Computed values

With BEEF-vdW, on RPBE's structures, we obtain for a (102)-oriented surface of AuAs in P4$_2$/mmc (slab: large) an adsorption energy of COOH by BEEF-vdW of -0.38 eV.